Computed values

monoclinic ZrO₂, Hf_Zr-V_Zr pair / HSE06 (remark: the host may rearrange around Hf_Zr–v_Zr(-1); Hf_Zr–v_Zr can rearrange into a lower defect; the host may rearrange around v_Zr(-1); v_Zr can rearrange into a lower defect) / E_b for (Hf_Zr-V_Zr)′ formed from Hf_Zr× + V_Zr′ (positive means attraction) 0.02 eV
ZnSn0.875Ge0.125P2 (I-42d), random alloy / r2SCAN / formation energy per atom -0.27 eV atom⁻¹
MgBi2 (Cmcm) / r²SCAN+rVV10 / work function W of the 2D sheet 4.17 eV / layer height h from lowest to highest nucleus 6.54 Å / repeat distance per layer in the bulk 8.78 Å / min. interlayer contact length 3.58 Å
KYGeS4 (P21), (10-1) surface, ending in Y over S / r²SCAN+rVV10 / surface formation energy 0.47 J m⁻²